Computed values

[BLYP+D3(BJ)] AlSe (space group P63mc): volume = 25 Å³/atom
[r2SCAN] AgZnGaS3 (space group Cm): volume = 21 Å³/atom